We ran LDA on substitutional Hf on the Nb site in ordered Ta0.75Nb0.25C [Pm-3m, cubic] (sublattice concentration 1/4) and found that its density of states within about 0.4 eV of the Fermi energy is 0.333 states/eV per atom.